Simulation summary

Formula	Space group	Case	Theory	Remark	Result	experiment
reaction MoH2(Cp)* → MoH(Cp)* + H* on Mo(321)	-	-	harmonic transition-state theory on rev-vdW-DF2	this method missed its lab check on barriers; the barrier may be far too high, as the path may not begin at the reactant's lowest pose	log10(k1/s⁻¹), forward step, T = 200 °C 9.1; log10(k1/s⁻¹), forward step, T = 300 °C 10.0; log10(k1/s⁻¹), forward step, T = 400 °C 10.7; 300 °C reverse rate constant per site at unit coverages, log10(k/s⁻¹) 8.5	-
C(ads) as an atomic adsorbate on Al-terminated Al3Ta(110)	-	-	rev-vdW-DF2	-	shortest C–Al bond length between adsorbate and surface 1.98 Å; shortest C–Ta bond length between adsorbate and surface 2.03 Å	-
a free-standing (111) film of 5 cation layers cut from monoclinic (P21/c) HfO2	-	with 3 NH3 taken up on each face per 49 Å² cell	r2SCAN+rVV10	not checked against measurements	interlayer relaxation between cation layers 1 and 2 relative to the bulk (numbered from the surface, averaged over both faces) 0.0 %; interlayer relaxation between cation layers 2 and 3 relative to the bulk (numbered from the surface, averaged over both faces) 0.2 %	-
low-k organosilicate glass (SiCOH) with a 1:3 CH3:Si ratio (Si30C10O55H30 supercell)	-	reaction Si-CH3 + HF → Si-F + CH4 of one molecule with one Si-CH3 bond, one typical bond, r = 1.83 Å, θ(Si–C–X) = 110°/111°/112°, nearest neighbors of attacked Si: 3 O and 1 C, of leaving C: 3 H and 1 Si	r2SCAN on r2SCAN+rVV10 geometries	the same calculation in r2SCAN+rVV10 missed its lab check on reaction energies; the glass is a bond-switching model	ΔEr (free gas + empty glass → reacted glass + free gaseous byproduct, < 0 if favorable) -1.63 eV	-
the second transition state in the aqueous cleavage of the Si-N bond of Si(OH)3-NH2 (a cluster model of silicon nitride) by HF with H3O⁺	-	3 further explicit waters, etchant at 1 mol/L, its parts already together, associative path; at this point: Si-N breaks and H transfer	B3LYP-D4/C-PCM	-	length of the Si–N bond to the leaving group 2.880 Å; magnitude of the imaginary wavenumber 61 1/cm	-
reaction SiC* → C* + Si* on Si-terminated CoSi2(111)	-	-	rev-vdW-DF2	-	dTS(C-Si), breaking bond 2.99 Å; TS imaginary mode frequency with a frozen slab (absolute value) 102 1/cm; net atomic Bader charges summed over the adsorbate in the transition state -1.56 e; ΔZPE‡ (forward) -0.02 eV	-
Pca21-phase ZrO2 doped with 6.25% La and 3.12% Ti (cation-site basis) and containing 1.56% compensating O vacancies (O-site basis)	-	cell and ions relaxed to zero stress, single Zr29La2TiO63 SQS cell	r2SCAN+rVV10	not checked against measurements	a-axis lattice constant 5.291 Å; cell parameter b 5.082 Å; c-axis lattice constant 5.119 Å	-
amorphous InGaZnO4	-	Ga atom (bonded to 4 O; 2.84 Å from the defect) at interstitial H (charge -1; as H on metal; nearest metals Zn at 1.7 Å, Zn at 1.7 Å, Ga at 2.8 Å, Zn at 3.4 Å and Ga at 3.5 Å)	r²SCAN	not checked against measurements; a learned potential made the glass; usually not the lowest form at this charge; includes a lasting rearrangement of the glass; without the cell's charged background, about 0.2 eV higher per unit of positive charge; with the core hole its sign may differ	initial-state Ga 1s binding energy relative to the average for gallium in the defect-free film -0.07 eV; initial-state ΔBE(Ga 1s) vs. the same atom without the defect 0.13 eV	-
gas-phase dissociative electron attachment e⁻ + c-C4F6 → C4F5⁻ (SMILES F[C]1C(F)=C(F)C1(F)F) + F	-	parent molecule: hexafluorocyclobutene	CCSD(T)//ωB97X-D3(BJ)	not checked against measurements	thermodynamic energy threshold E_thr at 0 K 2.76 eV	-
Mn at the [1-210](10-13) STGB in hcp Ru (tilt axis [1-210], boundary plane (10-13))	-	solute at the Ru site with the most free volume, 1 atom per 0.67 nm²	r²SCAN	this method missed its lab check	solute segregation energy, referenced to a substitutional site in bulk Ru (negative values favour segregation) -0.25 eV	-
α-cristobalite SiO2(101) with single silanols (one OH per surface Si) at 4.9 per nm²	-	reaction O-Si(SiCl3)Cl2* + H → O-Si(SiCl3)Cl* + HCl (ligand's removal by a hydrogen atom; following O-H* + Si2Cl6 → O-Si(SiCl3)Cl2* + HCl; the grafted Si is bonded to one O of the surface; SiCl3 = trichlorosilyl), in-plane supercell area 1.63 nm²	r2SCAN+rVV10	-	TS distance between the H and Cl atoms that become bonded 1.52 Å; R(Si-Cl) in the transition-state geometry, bond broken 2.33 Å; lower bound on the TS imaginary frequency 392 1/cm	-
first intermediate in the aqueous cleavage of the Si-Si bond of Si(SiH3)(CH3)(OH)-SiH3 (a cluster model of silicon with carbon) by F⁻	-	3 further explicit waters, etchant at 1 mol/L, associative path; at this point: adduct	B3LYP-D4/C-PCM	-	length of the Si–Si bond to the leaving group 2.358 Å; new Si–F bond length 1.847 Å; bond angle between the newly attached and departing groups 85 deg	-
zinc-blende InP	F-43m	interstitial P, charge +2, spin 1/2, about C3v symmetry, nucleus: P with 1 P at 2.34 Å and 4 In at 2.63 to 2.75 Å, 2.34 Å from the atom with the most spin, mean of 3 alike	HSE06	this charge is never the stable one	Voronoi atomic spin population ρ 0.081 electrons; PAW-sphere s spin population of the atom 0.003 electrons; integrated p spin density inside the atomic PAW sphere 0.035 electrons; Nd↑ − Nd↓ in the atom's PAW sphere 0.003 electrons	-
gas-phase addition of SiH2Cl2 to MoOCl4 to form Mo(SiH2ClO)Cl5	-	-	PW6B95-D3(BJ)//ωB97X-D3(BJ)	not checked against measurements	enthalpy of activation at 298 K (singlet pathway, from separated reactants) 92.8 kJ/mol	-
Ni2Si (dinickel silicide)	Pnma	(102) facet, outer planes as cut: Si/Ni/Ni/Ni2 at depths of 0.0/0.2/0.7/1.1 Å, axes: 5.0 × 3.7 × 7.0 Å	rev-vdW-DF2	not checked against measurements	electron work function 5.1 eV	Ni2Si (Pnma): work function 4.9 eV
h-boron nitride	-	H_{i}-H_{i} pair, at the measured lattice, charge 0, atom: N with 3 B at 1.45 Å, 2.4 Å from the defect	HSE06 ΔSCF on r2SCAN geometries	such values missed their lab check	EB(N 1s) − EB(N 1s, perfect crystal) -0.04 eV	-
P21/c Hf0.5Zr0.5O2 co-doped with 6.25% La on the cation sublattice and 3.12% F on the anion sublattice	-	cell and ions relaxed to zero stress, single Hf15Zr15La2O62F2 SQS cell	GGA-PBEsol	-	direction-averaged clamped-strain static permittivity 20.1; lowest eigenvalue of the clamped static dielectric tensor 16.8; intermediate principal value of the clamped static dielectric tensor 20.7; largest principal static εr at constant strain 22.9	-
gaseous AlCl2(Me-amd)	-	name: dichloro(N,N'-dimethylacetamidinato)aluminium	r2SCAN-D4//ωB97X-D3(BJ)	not checked against measurements; the ion is at best metastable; a dipole-bound anion wouldn't show in this basis	adiabatic electron affinity 0.03 eV	-
rutile TiO2 supercell (8 formula units) with 1 Sn substituting for Ti	-	single-domain (101) thin film with in-plane lattice fixed to that of IrO2, P-1 structure, axes as in undistorted rutile, 0 K, constant-strain conditions	r2SCAN+rVV10 with PBEsol's Born charges and ε∞	this method missed its lab check; a very soft mode makes the permittivity uncertain normal to the film; for one orientation of the dopants; undoped rutile TiO2 comes out much too soft	smallest principal value of the zero-frequency dielectric tensor 153; intermediate principal value of the static permittivity tensor 182; largest principal static dielectric constant 2040	-
ZrCuGeAs	P4/nmm	geometry optimized at the r²SCAN level	HSE06	-	⟨vF⟩ 8.38 ×10⁵ m/s	-
In-doped rocksalt Al0.83Sc0.17N with 2.08% of the cation sites substituted	-	cell and ions relaxed to zero stress, single Al39Sc8InN48 SQS cell	HSE06 on r2SCAN+rVV10 geometries	this method missed its lab check	calculated bandgap (counting any defect levels) 3.5 eV	-
dissociation of Al(CH3CH(CH2)CH3)F2* into Al(CH3CH(CH2)CH3)F* and F* on Al-terminated RuAl(100)	-	-	rev-vdW-DF2	this method puts whole depositions too far uphill	reaction energy at infinite separation of the adsorbed species 0.84 eV	-
interstitial molecular O2 in amorphous indium gallium oxide (In:Ga = 1:1)	-	void-adjacent site where it sits as triplet O2 in charge state 0, neither O bonded to a metal	HSE06 (relaxed in HSE06)	a learned potential made the glass; not checked against measurements, and a related check on crystals missed; one site in one model	charge-state transition level (0/-1) under the CBM 0.58 eV	-
alpha-lanthanum metal	-	geometry optimized at the r²SCAN level	r2SCAN+SOC	the structure isn't fully relaxed; the lattice has imaginary phonons at 295 K in one or more functionals	ρ₀λ product along a (constant mean free path approximation) 13.6 ×10⁻¹⁶ Ω m²; (ρ₀λ)_c, constant mean free path 11.8 ×10⁻¹⁶ Ω m²; ρλ product (constant mean free path, from the direction-averaged conductivity) 12.9 ×10⁻¹⁶ Ω m²	-
Si (elemental silicon)	-	Au_{Si}-F_{i} pair, N↑ − N↓ equivalent to 2 μB at q = 0 and 1 μB at q = -1	HISS + one-dimensional multiphonon theory with HSE06 coupling	it has rearranged away from the named sites; the spin is unsure; one vibration describes it poorly; from an extrapolated curve; such values missed their lab check badly, and real capture can be far faster	direct nonradiative multiphonon electron capture cross section at room temperature, initial charge state 0 9.8e-16 cm²	-
gaseous SnCl2(SMe2)	-	name: dichloro(dimethyl sulfide)tin	binary-encounter-Bethe (BEB) theory on Hartree-Fock orbitals with an ωB97M-V threshold	not checked against measurements	electron-impact TICS at 70 eV 19.4 Å²; electron-impact TICS at 100 eV 18.3 Å²; electron-impact TICS at 200 eV 14.0 Å²; electron-impact TICS at 500 eV 7.92 Å²; electron-impact TICS at 1000 eV 4.73 Å²	-
gas-phase reaction TaF4(OSiMe3) → TaF4 + OSiMe3	-	-	a collision-limit estimate on ωB97M-V//PBE0-D3(BJ)	not checked against measurements	maximum possible log10 k∞ at 200 °C, k∞ in s⁻¹ -38.3; maximum possible log10 k∞ at 300 °C, k∞ in s⁻¹ -28.3; maximum possible log10 k∞ at 400 °C, k∞ in s⁻¹ -21.2	-
Ge(100)-(2×1), with one H on each dimer atom	-	etch step (*Ge)2(*GeH)GeH + H2O(g) → (*Ge)(*GeH)GeH(OH) + *GeH (H2O breaking the Ge-Ge back bond), 1.28 nm² cell	RPBE//r2SCAN+rVV10	not checked against measurements	adsorption energy before reaction (negative if bound) 0.09 eV; E(product) − E(separated reactants) 1.08 eV	-
Ir (iridium)	Fm-3m	free-standing 0.67 nm thick (111) film, 3 layers of atoms, upper face decorated with ordered oxygen adatoms at an areal density of 7.8 nm⁻²	r²SCAN	magnetic here, unlike the bulk, perhaps spuriously	O height above the topmost atom of the film 1.25 Å; smallest O adatom–Ir nearest-neighbour separation 2.03 Å	-
an isolated pair of neutral Be and Y atoms	-	lowest electronic state found, relative to the separate atoms	scalar-relativistic MP2	not checked against measurements	potential energy of interaction with the atoms 2.2 Å apart 0.637 eV; potential energy of interaction with the atoms 2.4 Å apart 0.409 eV	-
decomposition of chemisorbed or physisorbed CH3N(CH)CH3 to surface-bound CH3N(C)CH3 and H on Al/Rh-terminated RhAl(110)	-	-	RPBE//rev-vdW-DF2	-	activation energy (Ea) relative to the adsorbed reactant state 0.60 eV	-
O interstitial near the amorphous HfO2/amorphous InGaZn4O7 interface	-	interface #1, 7.1 Å into a-InGaZn4O7, bonds: In ×1, O ×1, Zn ×1 for charge 0 and Ga ×1, In ×1, Zn ×1 for charge -2	HSE06	one site in one model; the defect moves or rebonds away from this site; this method missed its lab check	one third of the trace of the 17O hyperfine tensor A, atom with the most spin, charge state -1 -61.3 MHz	-